Calculated properties

Ba2Sr5Bi3P2 in I4/mmm
functional: r²SCAN+rVV10
bulk modulus K: 31 GPa

monoclinic CdCu2In2Se5 in Cm, No. 8
functional: r²SCAN+rVV10
bulk modulus K: 62 GPa

tetragonal Mg2Pt3Sc in P4/mmm, No. 123
functional: r²SCAN
bulk modulus K: 139 GPa

cubic cesium tellurium iodide in Fm-3m, No. 225
functional: r²SCAN+rVV10
bulk modulus K: 14 GPa